ZrScInAl (I4/mmm) by HSE → lowest ω_opt(Γ) (< 0 if imaginary) 107.5 cm^-1
PtSb2 (Fm-3m) by HSE12s+SOC → lowest ω_opt(Γ) (< 0 if imaginary) 109.7 cm^-1
PtV3Hf2 (R-3m) by HSE → lowest ω_opt(Γ) (< 0 if imaginary) 111.8 cm^-1
Zn3Cd4S6Se (R3m), biaxially strained by +1% in the (0001) plane by Stillinger-Weber (force field) → lowest ω_opt(Γ) (< 0 if imaginary) 35.42 cm^-1
BaLa2SnO6 (R3), +3% uniaxial strain along [0001] by r²SCAN → lowest ω_opt(Γ) (< 0 if imaginary) 72.89 cm^-1, mean clamped-ion dielectric constant 3.983, zero-frequency electronic refractive index (directional average) 1.996, ne − no -0.059
GeS2 (P3_121), biaxially strained by +1.5% in the (0001) plane by GGA-PBEsol → lowest ω_opt(Γ) (< 0 if imaginary) 40.09 cm^-1
B19 TiPd (Pmma) by r²SCAN → lowest ω_opt(Γ) (< 0 if imaginary) 77.12 cm^-1
PtNiCu2 (P4/mmm), using the Cu2NiCo cell parameters by MACE-MPA-0 (machine-learned potential) → lowest ω_opt(Γ) (< 0 if imaginary) 162.0 cm^-1
Pb3HgS2Se2 (Pmm2) by r²SCAN → lowest ω_opt(Γ) (< 0 if imaginary) -27.70 cm^-1
Cs2VOF5 (I4mm) by r²SCAN → lowest ω_opt(Γ) (< 0 if imaginary) 61.25 cm^-1, mean clamped-ion dielectric constant 2.271, zero-frequency electronic refractive index (directional average) 1.507, ne − no 0.030
Sc3LuS4F4 (I4mm) by GGA-PBEsol → lowest ω_opt(Γ) (< 0 if imaginary) 97.83 cm^-1
AuSbSe2 (R-3m) by PET-OMat-S (machine-learned potential) → lowest ω_opt(Γ) (< 0 if imaginary) 62.44 cm^-1
CoFeTaSi (F-43m) by PET-OMat-S (machine-learned potential) → lowest ω_opt(Γ) (< 0 if imaginary) 193.8 cm^-1
TiNiCu (I4mm) by GGA-PBEsol → lowest ω_opt(Γ) (< 0 if imaginary) 196.3 cm^-1
Ni3SnN (Pm-3m), +1.5% biaxial strain in the (111) plane by HSE → lowest ω_opt(Γ) (< 0 if imaginary) 54.51 cm^-1
SO2 (Pmc2_1) by HSE06+D3 → lowest ω_opt(Γ) (< 0 if imaginary) -35.01 cm^-1